At the r²SCAN level, ordered Mg$_{0.25}$Hg$_{0.75}$Te (No. 160) shows a volume of 35.1 Å³ per atom.
According to HSE, the Ir-Cd compound Ir$_5$Cd (No. 123) has a theoretical band gap of 0.00 eV.
According to HSE, NbAgNi4 (F-43m) (remark: without LO-TO splitting) has a top optical phonon of 399 cm⁻¹.
At the r2SCANh level, PbCdSe$_2$ (lead cadmium selenide) (No. 166) (-1% uniaxial strain along [0001]) shows a theoretical smallest direct gap of 1.483 eV.